Computed values

AlN (aluminum nitride), S_N-Ca_Al, charge +1, spin 1/2, about Cs symmetry, nucleus: N with 3 Al at 1.89 to 1.97 Å and 1 Ca at 2.18 Å, with the most spin / HSE06 / isotropic ¹⁴N hyperfine coupling a 24.8 MHz / axial ¹⁴N hyperfine coupling b (A∥ = a + 2b) 35.4 MHz / quadrupole coupling eQVzz/h of ¹⁴N 4.82 MHz / field-gradient asymmetry η 0.08 / net spin on the atom (in its Voronoi cell) 0.741 electrons / net s spin on the atom (in its PAW sphere) 0.018 electrons
the gas-phase protolysis B(CH3)3 + CH3CH2OH → B(CH3)2(OCH2CH3) + CH4 / transition-state theory with Eckart tunneling on r2SCAN-D4//ωB97X-D3(BJ) (remark: the same calculation in ωB97M-V missed its lab check on rates) / log10 of the rate constant in cm³ molecule⁻¹ s⁻¹ (100 °C, high-pressure limit) -24.1 / log10 of the rate constant in cm³ molecule⁻¹ s⁻¹ (200 °C, high-pressure limit) -22.3 / log10 of the rate constant in cm³ molecule⁻¹ s⁻¹ (300 °C, high-pressure limit) -21.0 / log10 of the rate constant in cm³ molecule⁻¹ s⁻¹ (400 °C, high-pressure limit) -20.0
amorphous In-Ga-Zn oxide (In:Ga:Zn = 2:1:2), O atom (bonded to 1 In and 2 Zn; 3.58 Å from the defect) at an O vacancy holding one H (charge +1; as H on metal; the missing O was bonded to 2 In and 1 Zn; nearest metals In at 2.1 Å, Zn at 2.5 Å, Zn at 2.6 Å, In at 2.7 Å and Zn at 3.2 Å) / r2SCAN (remark: such values missed their lab check; a learned potential made the glass) / quadrupole coupling C_Q of ¹⁷O -4.38 MHz / field-gradient asymmetry η 0.88
Sc2O3 in the amorphous state, one triplet O2 molecule / transition-state theory on rev-vdW-DF2 on r2SCAN+rVV10 geometries (remark: not checked against measurements; a learned potential made the glass; the search can miss sites where the gas takes an electron or reacts; for the intact gas, which may also react with the glass; may be too low, as a cell with no path isn't counted; uncertain by an order of magnitude or more; a real film may be far more permeable; in some cells what the saddle joins is unconfirmed, or the gas is partly an ion, which semilocal DFT favours, or some of the gas's spin passes to the glass, or a lower path may be missing, or the top is approximate, as no saddle converged, or one of the path's saddles is unconfirmed, so the barrier may be too low) / log10 of the permeability in mol/(m s Pa) (dilute gas, 25 °C, median over 4 cells) -78.8 / log10 of the permeability in mol/(m s Pa) (dilute gas, 200 °C, median over 4 cells) -55.6 / log10 of the permeability in mol/(m s Pa) (dilute gas, 400 °C, median over 4 cells) -43.8
outward diffusion of O at the Si-terminated ZrSi2(021) surface, axes c < a < b, 1.6 O atoms/nm², from its most stable site 2.58 to 5.16 Å deep to that up to 2.58 Å deep / rev-vdW-DF2 (remark: not checked against measurements; not the effective barrier, as the route passes a lower minimum that would trap the atom) / energy of the saddle point relative to the starting site (without zero-point energy) 0.68 eV
Nb at the Σ7 (0001) twist grain boundary in hcp Ru, one solute atom per 1.33 nm² / PBEsol (remark: only its sign in r2SCAN was checked against measurements) / Rice-Wang change in the work of separation per solute atom (negative if embrittling) (solute at its most stable site on either fracture surface) -0.21 eV
detachment of acac from SiH3 in SiH3OC(CH3)(CHC(CH3)(O))* on Ir(100), with both fragments remaining adsorbed, acac: acetylacetonate / RPBE//rev-vdW-DF2 (remark: the path may rise further; it probably has a faster way to split; only an estimate, as no saddle converged; a reactant or product has no intact minimum; further bonds break past the saddle) / energy of the transition state relative to the gas-phase reactant 0.21 eV
La/H co-doped o-Hf0.5Zr0.5O2 (nonpolar Pbcn, La on 6.25% of cation sites, H on 3.12% of anion sites), stress-free, one quasi-random Hf15Zr15La2O62H2 cell / HSE06 on r2SCAN+rVV10 geometries (remark: not checked against measurements) / highest filled level relative to the polar Pca21 phase's (aligned at the anions) -0.19 eV / lowest empty level relative to the polar Pca21 phase's (aligned at the anions) 0.12 eV